First-principles data

- B₄P₃Sb (No. 121): evGW0@PBEsol computed electronic band gap 1.6 eV
- IrNi2Sb6 (P-31m): PBEsol+DMFT computed electronic band gap 0.0 eV
- wurtzite-derived Mg₂SbN₃, (100)-oriented surface, 5.1-Å-thick slab: DFT (r2SCAN) computed electronic band gap 1.7 eV
- Rh6Al2B (Fm-3m): DFT-PBEsol computed electronic band gap 0.0 eV
- Ti-Ni-Cu compound TiNi₂Cu (No. 59), (100)-oriented surface, 6.3-Å-thick slab: HSE12s computed electronic band gap 0.0 eV
- Ca2Ag (Pnma), (110) surface, 7.1 Å film: DFT-PBEsol computed electronic band gap 0.0 eV
- Pd₂GeO₆ (No. 12), sheet, 3-layer: HSEsol computed electronic band gap 2.9 eV
- Ti-V-Rh compound Ti₆VRh₅ (No. 65), (010)-oriented surface, 12.9-Å-thick slab: hybrid DFT (HSE06) computed electronic band gap 0.0 eV
- Pt-Pd-Zn compound Pt₃Pd₂Zn₄ (No. 164), (112̄0)-oriented surface, 6.4-Å-thick slab: hybrid DFT (HSE06) computed electronic band gap 0.0 eV
- Cr-Al compound CrAl₁₂ (No. 204), (001)-oriented surface, 11.2-Å-thick slab: WC computed electronic band gap 0.0 eV
- Ag-Cu compound Ag₅Cu₄ (No. 69), (010)-oriented surface, 6.1-Å-thick slab: DFT (r2SCAN) computed electronic band gap 0.0 eV
- MgTi2Mo (P4/mmm): DFT-PBEsol computed electronic band gap 0.0 eV
- Ru-Rh-Pt-Al compound RuRhPtAl₃ (No. 38), (010)-oriented surface, 6.2-Å-thick slab: HSEsol computed electronic band gap 0.0 eV
- Pt-Au-Ga compound Pt₂AuGa₂ (No. 127), (100)-oriented surface, 14.8-Å-thick slab: hybrid DFT (HSE06) computed electronic band gap 0.0 eV
- MgNi5, (010) film, about 11 Å thick, with Pd for the outermost Ni: hybrid DFT (HSE06) computed electronic band gap 0.0 eV
- Y4ScCu5 (P4/mmm), (110) surface, 9.6 Å film: HSE12s computed electronic band gap 0.0 eV
- Pd-Ni-Cu compound PdNi₄Cu₄ (No. 139): HISS computed electronic band gap 0.0 eV
- Ca-Ir-Zn compound Ca₃Ir₂Zn₃ (No. 63), (001)-oriented surface, 22.2-Å-thick slab: hybrid DFT (HSE06) computed electronic band gap 0.0 eV
- RbCaCO₃F (No. 187), (112̄0)-oriented surface, 7.7-Å-thick slab: HSE12 computed electronic band gap 5.7 eV
- manganese gold carbide Mn₂AuC (No. 166), (112̄0)-oriented surface, 5.8-Å-thick slab: HSE03 computed electronic band gap 0.0 eV
- Sc-Ag compound ScAg₅ (No. 38): BLYP computed electronic band gap 0.0 eV
- potassium sodium zinc oxide KNaZnO₂ (No. 15), (110)-oriented surface, 9.7-Å-thick slab: r²SCAN+D4 computed electronic band gap 2.0 eV
- niobium vanadium oxide NbV₃O₁₀ (No. 1): hybrid DFT (HSE06) (remark: doubtful: it relaxed to a cell whose proportions differ from the given one's by over 8%) computed electronic band gap 3.4 eV
- sodium silver chloride NaAg₂Cl₃ (No. 139): DFT (LDA) computed electronic band gap 1.1 eV